When a foreign Ni atom on the (111) crystal face of cubic Rh (Fm-3m, no. 225) (surface: vicinal (332) (unreconstructed), step: B (close-packed, triangular microfacet), terrace width: 12.3 Å, coverage: 1 Ni/8.0 Å of step, configuration: step-attached adatom) is calculated with RPBE on rescaled PBEsol geometries, the magnetic moment of Ni is 0.4 μB. When vacancy-mediated migration of Ni in tetragonal Ti2N (P42/mnm, no. 136) (substitutional on the Ti site, paired with V_Ti) is calculated with r2SCAN, the magnetic moment of Ni (in the lowest state) is 0.0 μB, the relaxation volume (in the lowest state) is -6.9 Å³ and the shortest Ni-N distance (in the lowest state) is 1.99 Å.